Calculated properties

formula, space group, theory, DOS near EF (about ±0.2 eV) [states/eV per atom]
V2W2C3, C2/m, GGA-PBEsol, 0.513